First-principles data

RbInBiH (space group P3m1) / DFT-r2SCAN / volumetric mass density: 5.457 g/cc / mean distance to the closest neighbouring atom: 2.364 Å / unit cell dimension a: 4.749 Å / lattice parameter c: 6.392 Å
Cd5Hg2S6Se (space group R3m) / DFT-PBEsol / cell volume per atom: 25 Å^3/atom
Mn4Co3Fe (space group P4/mmm) / DFT (LDA) (remark: without LO-TO splitting) / maximum zone-center phonon frequency (no LO-TO splitting): 315 cm^-1
RbBrF6 (space group R-3m) / DFT (LDA) / bulk modulus: 34 GPa